Calculated properties

compound, space group, functional, static k value
rhombohedral ordered Mg0.5Zn0.5O, R-3m, PBEsol+U, 16.2